DFT results

Q: What does r2SCAN give for F trapped at a vacancy of Ni in orthorhombic NiSi (Pnma) (F next to 2 Si) (remark: rough, from a coarse k-mesh)?
A: The trace of the relaxation volume tensor is 4.5 Å^3.

Task: estimate the r2SCAN result for Al on Ni's site paired with interstitial Ni in cubic NiAl (Pm-3m) (lowest such form found).
Answer: relaxation volume in a 108-site supercell 25.4 Å^3, Q_Bader(Al), antisite 0.95 e and net atomic charge of interstitial Ni from Bader analysis -2.43 e

Q: What does r2SCAN give for Hf on In's site next to interstitial O in InGaZnO4 (P2/m) (with its cations ordered, in its lowest form at each charge) (remark: not checked against measurements)?
A: The charge-state -1 relaxation volume, Fermi level pinned to the valence band edge is 2.5 Å^3, the Ω_rel for q = -1 with EF at the conduction-band minimum is -0.6 Å^3, the rate of change of the formation energy with equibiaxial tensile strain in (001), charge -1, Fermi level at the top of the valence band is -162 meV/% and the linear coefficient of E_f(ε) for uniaxial stress in the [100] direction, ε > 0 in tension, charge state -1, εF at the VBM is -13 meV/%.

Q: What does r2SCAN give for a substitutional As impurity adjacent to a substitutional P impurity (As_Ge–P_Ge) in α-Ge (in its lowest form at each charge)?
A: The relaxation volume in charge state 0 is 1.6 Å^3, the slope of the defect formation energy versus biaxial strain in the (001) plane (tensile positive) for charge state 0 is -9 meV/%, the strain derivative of the defect formation energy for uniaxial stress along [110] (tensile strain positive), charge state 0, minimum over defect orientations is -37 meV/% and the highest slope of formation energy vs. tensile strain among defect orientations, uniaxial stress along [110], charge 0 is 28 meV/%.

Task: estimate the HSE06 result for a C dopant on an As site adjacent to the H interstitial (C_As–H_i) in zinc-blende BAs (in its lowest form at each charge) (remark: not checked against measurements).
Answer: charge-state -1 relaxation volume, Fermi level pinned to the valence band edge -7.1 Å^3, Ω_rel for q = -1 with EF at the conduction-band minimum -6.0 Å^3, rate of change of the formation energy with equibiaxial tensile strain in (001), charge -1, Fermi level at the top of the valence band 98 meV/%, lowest slope of formation energy vs. tensile strain among defect orientations, uniaxial stress along [110], charge -1, Fermi level at the valence band maximum -27 meV/% and formation energy change per unit tensile strain under [110] uniaxial stress, highest value over orientations, q = -1, EF at the valence band maximum 124 meV/%

Task: estimate the r2SCAN result for a Ti dopant on a Mg site (Ti_Mg) in rock-salt MgO (in its lowest form at each charge) (remark: not checked against measurements).
Answer: relaxation volume in charge state 0 3.8 Å^3

Q: What does r2SCAN give for a substitutional Ga impurity adjacent to a Si vacancy (Ga_Si–V_Si) in diamond cubic Si (in the lowest form on its migration path) (remark: this method missed its lab check)?
A: The charge-state -1 relaxation volume, Fermi level pinned to the valence band edge is -7.9 Å^3 and the Ω_rel for q = -1 with EF at the conduction-band minimum is -5.1 Å^3.

Q: What does r2SCAN (VASP) give for N on P's site at the intrinsic stacking fault on (111) in cubic AlP (F-43m) (charge 0)?
A: The relaxation volume Ω_rel in the bulk-like region distant from the fault is -27.0 Å^3.

Task: estimate the HSE06 result for the W interstitial (W_i) in baddeleyite (ZrO2) (in the lowest form on its migration path) (remark: a rival form or path lies close; not checked against measurements).
Answer: charge-state +2 relaxation volume, Fermi level pinned to the valence band edge 14.0 Å^3 and Ω_rel for q = +2 with EF at the conduction-band minimum 12.9 Å^3

Task: estimate the r2SCAN result for Hf on the Al site (Hf_Al) in orthorhombic HfAl (Cmcm).
Answer: relaxation volume in a 96-site supercell 8.7 Å^3

Task: estimate the r2SCAN result for the O vacancy at the prismatic stacking fault on (11-20) in hexagonal ZnO (P63mc) (with a shift of 1/2[1-101], charge 0).
Answer: relaxation volume Ω_rel in the bulk-like region distant from the fault -10.2 Å^3

Q: What does DD-r2SCAN give for F on N's site in wurtzite GaN (P63mc) (in its lowest form at each charge) (remark: not checked against measurements)?
A: The relaxation volume in charge state 0 is 5.4 Å^3, the slope of the defect formation energy versus biaxial strain in the (001) plane (tensile positive) for charge state 0 is -48 meV/%, the strain derivative of the defect formation energy for uniaxial stress along [100] (tensile strain positive), charge state 0, minimum over defect orientations is -74 meV/% and the highest slope of formation energy vs. tensile strain among defect orientations, uniaxial stress along [100], charge 0 is 70 meV/%.